Computed values

Q: What does r²SCAN give for Ca2BC2N2(CN) (space group Cm)?
A: The calculated minimum direct energy gap is 1.60 eV.

Q: What does PBE+U give for nickel metaborate (space group C2/c)?
A: The calculated minimum direct energy gap is 3.71 eV.

Q: What does r²SCAN give for Ti3Se2S2Br4 (space group P2/m)?
A: The calculated minimum direct energy gap is 0.37 eV.

Task: estimate the r²SCAN result for LiMgF3 (space group R3c).
Answer: calculated minimum direct energy gap 8.75 eV